{"compound": "Be", "space_group": "P6_3/mmc, hexagonal", "system": "in tension along [10-10], other stresses relaxed", "method": "r²SCAN", "volumetric strain at a tensile strain of 1% [%]": 0.9, "volumetric strain at a tensile strain of 2.5% [%]": 2.3, "volumetric strain at a tensile strain of 5% [%]": 4.7, "volumetric strain at a tensile strain of 7.5% [%]": 6.9, "volumetric strain at a tensile strain of 10% [%]": 9.3, "volumetric strain at a tensile strain of 12.5% [%]": 11.5}
{"compound": "Ga-Zn-O in the amorphous phase (Ga:Zn at. ratio 5:1)", "system": "O atom (bonded to 2 Ga and 1 Zn; 3.83 Å from the defect) at interstitial H (charge -1; as a hydroxyl; nearest metals Ga at 2.4 Å, Ga at 2.5 Å, Ga at 2.6 Å, Ga at 3.1 Å and Ga at 3.2 Å)", "method": "r²SCAN", "remark": "not checked against measurements; a learned potential made the glass; metals trap two of the electrons; includes a lasting rearrangement of the glass; without the cell's charged background, about 0.2 eV higher per unit of positive charge; with the core hole its sign may differ", "initial-state O 1s core-level shift (CLS) from the mean O binding energy in the defect-free film [eV]": 0.36, "initial-state O 1s core-level binding energy shift relative to the same atom in the defect-free structure [eV]": 0.22}
{"compound": "amorphous InGaZnO_x (In/Ga/Zn molar ratio 1/2/1)", "system": "O atom (bonded to 1 In and 2 Ga; 2.96 Å from the defect) at an O vacancy (charge +2; the missing O was bonded to 1 In, 1 Ga and 1 Zn; nearest metals Zn at 2.4 Å, Ga at 2.8 Å, In at 2.9 Å, Ga at 3.1 Å and Ga at 3.2 Å)", "method": "r²SCAN", "remark": "such values missed their lab check; a learned potential made the glass", "¹⁷O NMR quadrupolar coupling parameter C_Q [MHz]": 6.05, "η (EFG)": 0.15}
{"compound": "fluorinated monoclinic HfO2(001), with 7.6 bridging F per nm²", "system": "surface Hf atom (bonded to 4 O and 2 F, and to N of the adsorbate; 1.0 Å below the adsorbate-free surface's top heavy atom) beside intact adsorbed pyridine, coverage 0.95 per nm²", "method": "HSE06 ΔSCF on r2SCAN+rVV10 geometries", "remark": "its lab check passed, but had no case like this; one of several forms of this termination; the surface is metastable, as it has a lower form; less sure for a transition metal in a compound", "Hf 4f7/2 binding energy shift relative to the substrate peak [eV]": 0.02}
{"compound": "the transition state of the gas-phase protolysis WBr5 + (CH3)2NNH2 → W(CH3N(CH3)NH)Br4 + HBr", "system": "doublet path", "method": "ωB97X-D3(BJ)", "imaginary frequency ν‡ (absolute value) [cm⁻¹]": 904, "Hirshfeld charge of the first reactant fragment [e]": -0.31, "sum of atomic spin populations over the first reactant": 0.97}
{"compound": "Pt2Si", "space_group": "I4/mmm, tetragonal", "system": "unsupported 0.81-nm-thick nanosheet with (112) faces, made, 4 atomic layers, 300 K, current along [1-10]", "method": "PBEsol on rescaled r2SCAN geometries", "remark": "not checked against measurements", "ballistic conductance normalised to width [G₀/nm]": 5.85, "Sharvin conductance per unit area [×10¹⁵ S/m²]": 0.558, "bulk-normalized ballistic conductance per area": 1.03, "(σ/τ)/(σ/τ)_bulk at equal constant τ": 0.712}
{"compound": "fluorinated bixbyite In2O3(111), with 10.1 F per nm²", "system": "etch step *InF3 + HF(g) → *InF3-F + H (on 1 O) (HF splitting its H-F bond), at a site with one In that starts bonded to O at 2.09, O at 2.17, O at 2.29, F at 2.11, F at 2.16 and F at 2.24 Å, 1.78 nm² cell", "method": "HSE06-D3(BJ)//r2SCAN+rVV10", "remark": "not checked against measurements; the surface has many forms, and lower ones may exist", "pre-reaction adsorption energy (negative = favorable) [eV]": -0.78}
{"compound": "O3W", "space_group": "P2_1/c, monoclinic", "system": "erbium substitutional on tungsten (ErW)", "method": "HSE06", "remark": "this charge state isn't settled", "shortest Er–O separation, defect charge +1 [Å]": 2.11, "off-center distance of the Er dopant, charge state +1 [Å]": 0.20, "shortest Er–O separation, defect charge 0 [Å]": 2.11, "off-center distance of the Er dopant, charge state 0 [Å]": 0.44, "shortest Er–O separation, defect charge -3 [Å]": 2.11, "off-center distance of the Er dopant, charge state -3 [Å]": 0.08}
{"compound": "pristine ruthenium (0001) surface", "system": "one impact of a neutral 25 eV Ar atom, incident along the normal, on a line that passes 1.49 Å from Ru at the top and 1.54 Å from Ru at the top, slab at 0 K, depths below the host's highest atom, negative above it", "method": "r2SCAN molecular dynamics", "remark": "one trajectory, not a mean", "substrate kinetic energy E_k at 36.4 fs [eV]": 5.18, "substrate kinetic energy E_k at 74.8 fs [eV]": 9.45, "substrate kinetic energy E_k at 95.2 fs [eV]": 8.17, "substrate kinetic energy E_k at 113.2 fs [eV]": 4.63, "substrate kinetic energy E_k at 147.4 fs [eV]": 8.04, "substrate kinetic energy E_k at 164.4 fs [eV]": 9.24}
{"compound": "Si", "system": "substitutional sulfur impurity (SSi), neutral", "method": "r2SCAN + T-matrix and Boltzmann transport", "remark": "this method missed its lab check; rough, as it's largely extrapolated to long waves; rough, as its electronic state depends on the k-points; sensitive to a small gap between the defect's levels", "κ_L at 300 K with 1 × 10²¹ defects/cm³ [W/mK]": 18.6}
{"compound": "α-AlF3(01-12) with one added AlF3 unit", "system": "reaction Al* + 3 F* + Htfac(g) → AlF2(tfac)(g) + HF(g) (tfac = trifluoroacetylacetonate) at the added Al atom (originally bonded to 5 F), 1.92 nm² cell", "method": "rev-vdW-DF2//r2SCAN+rVV10", "remark": "r2SCAN+rVV10 missed its lab check on which materials etch", "overall reaction energy per atom removed [eV]": 1.97}
{"compound": "alpha-BeO", "system": "fluorine-vacancy pair (FO–VBe), in its lowest form at each charge", "method": "r²SCAN", "remark": "the spin is unsure; not checked against measurements", "lowest principal elastic dipole moment at charge +1 and E_F = E_v (positive sign: defect expands the lattice) [eV]": -0.3, "intermediate principal value of the force dipole tensor (elastic dipole, positive for dilation of the crystal) in the +1 charge state, E_F at the valence band top [eV]": 3.5, "largest elastic dipole eigenvalue at charge +1, Fermi energy at the valence-band maximum (positive if the lattice expands) [eV]": 7.2}
{"compound": "Ge", "system": "substitutional copper impurity (CuGe), at the measured lattice, charge -2, spin 1/2, about Cs symmetry, nucleus: Ge with 4 Ge at 2.45 to 2.46 Å, 4.1 Å from the atom with the most spin, mean of 2 alike", "method": "r2SCAN on HSE06 geometries", "remark": "probably depends on the cell's size; sensitive to the k-mesh; the isotropic part lacks core polarization", "isotropic hyperfine coupling A_iso of the ⁷³Ge nucleus [MHz]": -7.59, "anisotropic ⁷³Ge hyperfine coupling constant b (A∥ = a + 2b) [MHz]": -1.88}
{"compound": "slab model of the tetragonal ZrO2 (001) surface (P42/nmc, free-standing, 6 cation layers)", "system": "indexed on a 3.6 × 3.6 × 5.2 Å cell, with 2 HF taken up on each face per 26 Å² cell", "method": "r2SCAN+rVV10", "remark": "not checked against measurements; the bare film is only metastable; it may have no barrier to the lower form; only metastable", "average adsorption energy E_ads per HF molecule, referenced to the clean slab (negative if favourable) [eV]": -1.763}
{"compound": "HfSiO4", "space_group": "I41/amd", "system": "Fe on Hf's site, charge 0, spin 3, about C1 symmetry, nucleus: O with 1 Si at 1.67 Å and 1 Hf at 2.14 Å, 2.8 Å from the atom with the most spin", "method": "HSE06", "remark": "the ground state is unsure", "p contribution to the site's PAW-sphere spin magnetisation [electrons]": 0.594}
{"compound": "α-Al2O3", "system": "calcium substitutional on aluminum (CaAl), charge +2, spin 3/2, about C3 symmetry, nucleus: Al with 6 O at 1.85 to 1.97 Å, 1.88 Å from the atom with the most spin, mean of 3 alike", "method": "HSE06", "remark": "the ground state is unsure; the isotropic part lacks core polarization", "principal ²⁷Al hyperfine coupling of smallest magnitude [MHz]": -3.24, "aluminum-27 A-tensor principal value ranked second by magnitude [MHz]": -3.90, "largest-magnitude principal value of the ²⁷Al hyperfine tensor [MHz]": -4.17}
{"compound": "(0001) Al0.25Ga0.75N capped with Al2O3", "system": "Al atom (bonded to 4 N at 1.89 to 1.92 Å; 3.7 Å from the defect's centre; 4.1 Å into the Al0.25Ga0.75N from the interface at the N face (000-1) of Al0.25Ga0.75N) at interstitial H (charge +1; 5.4 Å into the Al0.25Ga0.75N from the interface at the N face (000-1) of Al0.25Ga0.75N) in a stack", "method": "HSE06 ΔSCF", "remark": "atoms' shifts narrowly missed their lab check; one small model of the interface; the glass has partly ordered; the frozen core made Al's shifts 12% off in test molecules", "defect-induced shift in the Al 2p binding energy of the same atom [eV]": 0.41}
{"compound": "Ga2O3 (amorphous)", "system": "Ga atom (bonded to 6 O at 1.95 to 2.13 Å), defect-free, quenched sample 5", "method": "HSE06 on r2SCAN geometries", "remark": "such values missed their lab check; a learned potential made the glass; the sign means little, as η is near 1", "⁷¹Ga C_Q [MHz]": -4.2}
{"compound": "adsorbed HCl on the mixed Ru/Si-terminated (110) surface of CsCl-type RuSi with a precoverage of 7.2 Cl atoms per nm²", "system": "0.97 nm² cell", "method": "rev-vdW-DF2", "remark": "this method missed its lab check on clean surfaces; an adsorbed state may be short-lived; it binds differently on the clean surface", "adsorption energy relative to that on the clean surface (positive = destabilized) [eV]": -0.13}
{"compound": "bare Ti(0001)", "system": "surface Ti atom (bonded to 9 Ti, and to O of the adsorbate; level with the adsorbate-free surface's top heavy atom) beside reacted iPrOH (split into C3H7O (on Ti) and H (on Ti)), coverage 0.84 per nm²", "method": "PBEsol ΔSCF on r2SCAN+rVV10 geometries", "remark": "its lab check passed, but had no case like this; other products may be lower", "Ti 2p3/2 core-level binding energy (CLBE, Fermi-level reference, aligned to one measured peak) [eV]": 453.82, "Ti 2p3/2 binding energy shift relative to the substrate peak [eV]": 0.09}
{"compound": "additional N atom in a-Ru72B28", "system": "in one cell, at the highest saddle of the easiest endless path, with nearby atoms B 1.57, Ru 2.01, Ru 2.01, Ru 2.02, Ru 2.04, Ru 2.49 Å away", "method": "r²SCAN", "remark": "a learned potential made the glass", "q_Bader(N) [e]": -1.42, "estimated nitrogen partial volume v_N [Å³]": 7.3, "maximum host-atom displacement d_max (found for ruthenium) [Å]": 0.26}
{"compound": "an As dangling bond (backed by one As, one Ga and one In) with added SH near the interface of Al2O3 on As-terminated In0.5Ga0.5As(001)", "system": "0.9 Å into the In0.5Ga0.5As from interface 1, the upper As-terminated (001) face of In0.5Ga0.5As against Al2O3", "method": "r²SCAN", "remark": "one site in one model; one charge is only metastable; a lower structure may be missing; the passivant also bonds to other atoms; the passivant doesn't stay bonded at the defect; the defect moves or rebonds away from this site; the same calculation in HSE06 missed its lab check", "0/-1 CTL relative to the In0.5Ga0.5As VBM [eV]": 0.54, "0/-2 CTL relative to the In0.5Ga0.5As VBM [eV]": 0.44}
{"compound": "GaN", "system": "beryllium-vacancy pair (BeGa–VGa), net spin 2 μB at charge +2 and 1 μB at charge +1", "method": "HISS", "remark": "the same atoms are lower as another defect; such barriers missed their lab check, and real ones can be far lower", "Marcus barrier height for electron trapping at the defect with charge +2 [eV]": 1.65, "classical barrier for hole capture at charge state +1 (configuration-coordinate diagram) [eV]": 0.03, "activation barrier for capture of a hole at charge +1, Marcus model [eV]": 0.03}
{"compound": "O vacancy holding one H in amorphous Sn-Zn oxide (Sn:Zn = 1:2)", "system": "mean over sites", "method": "r2SCAN + transition-state theory", "remark": "a learned potential made the glass; not checked against measurements", "log10(k/s⁻¹) for the lowest-barrier M–H → hydroxyl conversion at 100 °C, q = +1": 1.5, "log10(k/s⁻¹) for the lowest-barrier M–H → hydroxyl conversion at 250 °C, q = +1": 4.8, "log10(k/s⁻¹) for the lowest-barrier M–H → hydroxyl conversion at 400 °C, q = +1": 6.7}
{"compound": "N diffusion along the Σ9 (221)[1-10] symmetric tilt grain boundary in fcc Cu", "method": "PBEsol", "remark": "the same calculation in r2SCAN missed its lab check", "E_m of interstitial N along [1-10] [eV]": 0.25, "E_m of interstitial N along [11-4] [eV]": 1.12}
{"compound": "cristobalite-like GeSe2", "space_group": "I-42d", "system": "Ru on Ge's site", "method": "HSE06", "remark": "a lower state may be missing", "ZPL (h⁺ capture at q = -1) [eV]": 1.46, "Franck–Condon shift for hole capture at charge -1 [eV]": 0.39, "mean energy of the phonons coupled to hole capture by a centre of charge -1 [meV]": 20, "lower-bound Huang-Rhys factor for capture of a hole by the defect with charge -1": 19.7, "classical barrier height E_b for nonradiative h⁺ capture at q = -1 [eV]": 0.75, "PL peak position for radiative hole capture by the -1 charge state [eV]": 1.07}
{"compound": "hydroxylated hexagonal La2O3(0001) surface at a coverage of 10.0 OH nm⁻²", "system": "C atom (bonded to 3 F and C; one of 2 alike) of intact adsorbed hexafluoroacetylacetone (enol), coverage 0.83 per nm²", "method": "PBEsol ΔSCF on r2SCAN+rVV10 geometries", "remark": "not checked against measurements; one of several forms of this termination; the surface is metastable, as it has a lower form; a bond of the surface opens; a little less sure, as it converged slowly", "core-level C 1s binding-energy shift relative to C bonded to 3 F and C in gaseous Hhfac, a mean over 2 such atoms [eV]": -3.20}
{"compound": "dissociation of adsorbed CH3CH2OH into adsorbed CH3CH2O and H on (CH3)3CN-precovered Mo(110) (2.9 (CH3)3CN per nm²)", "system": "1.75 nm² cell", "method": "rev-vdW-DF2", "remark": "this method missed its lab check on clean surfaces' barriers; the clean surface's cell may differ in width", "TS energy shift, covered minus clean surface, gas-referenced [eV]": 0.43}
{"compound": "polar orthorhombic (Pca21) HfO2 with Al on 3.12% of the cation sites and V on 3.12% of the cation sites", "system": "stress-free, one quasi-random Hf30AlVO64 cell, uniform polarization reversal with oxygen crossing the cation planes, through Pbcm", "method": "HSE06 on r2SCAN+rVV10 geometries", "theoretical electronic band gap (at the transition state) [eV]": 3.04}
{"compound": "hydroxylated α-cristobalite SiO2(101) (single silanols, 4.9 OH/nm²)", "system": "reaction O-SiH3* + Me2NNH2 → O-SiH2(NHNMe2)* + H2 (co-reactant's ligand exchange; following O-H* + SiH3(NiPr2) → O-SiH3* + HNiPr2; the grafted Si is bonded to one O of the surface), 1.63 nm² cell", "method": "r2SCAN+rVV10", "position of the slab's highest filled level on the vacuum scale prior to the reaction step [eV]": -8.12, "slab ε_LUMO referenced to the vacuum level (before reaction) [eV]": -1.52, "μ_z(TS) − μ_z(initial surface) per cell with z pointing out of the surface [e Å]": 0.51}
{"compound": "amorphous Ga-Zn oxide (Ga:Zn = 1:2)", "system": "O atom (bonded to 1 Ga and 2 Zn at 1.81 to 1.93 Å) (the higher in coupling of 2 such), defect-free, quenched sample 7", "method": "r²SCAN", "remark": "such values missed their lab check; a learned potential made the glass", "¹⁷O NMR quadrupolar coupling parameter C_Q [MHz]": 4.91, "η (EFG)": 0.29}
{"compound": "Al_Si at the coincidence-site-lattice interface between Si-terminated CoSi2(111) and bcc Ta(110)", "system": "one solute atom per 1.22 nm², matched at 5:8 surface cells, rotated by 24.7°, Ta strained by 0.5% and -1.5%", "method": "r²SCAN", "remark": "this method missed its lab check; an idealized interface, with no sites tried inside the Ta; the conductor would break within itself first", "ΔW_sep per solute atom (Rice-Wang), solute on the CoSi2 fracture surface, negative for embrittlement [eV]": 0.29, "change in interfacial work of separation ΔW_sep per area, solute on the CoSi2 side after fracture [J m-2]": 0.04}